First-principles data

## NH3-assisted aqueous reaction Si(OSiH3)2(NH2)-NHSiH3 + H2O (Si–N cleavage, Si oxynitride cluster model), 3 extra explicit H2O, [etchant] = 1 M, associative pathway
ωB97M-V/SMD//B3LYP-D4 results
remark: this method missed its lab check; in ωB97M-V/SMD it lies below a neighboring minimum, so is no barrier from that side
Gibbs energy of the third transition state relative to the separated reactants (H transfer, 25 °C): 9.8 kJ/mol

## hydrolytic cleavage of the silicon–oxygen bond of the SiO2 model compound Si(OSiH3)(OH)F-OSiH3 facilitated by aqueous H3PO4, 3 extra explicit H2O, [etchant] = 1 M, associative pathway
LC-ωPBE-D3(BJ)/SMD//B3LYP-D4 results
remark: this method missed its lab check
Gibbs energy of the third transition state relative to the separated reactants (H transfer, 25 °C): 49.8 kJ/mol